- SnPtS<sub>4</sub> (P2/m), +2% biaxial strain parallel to (100): r2SCAN+rVV10 (remark: doubtful: it includes the strain energy of another functional's geometry) energy relative to the unstrained structure 13.94 meV/atom
- NaNbO3 (R3m), +1.5% biaxial strain in the (0001) plane: SevenNet-0 (machine-learned potential) energy relative to the unstrained structure 4.189 meV/atom, half-trace of the in-plane stress tensor (compression negative) 3.395 GPa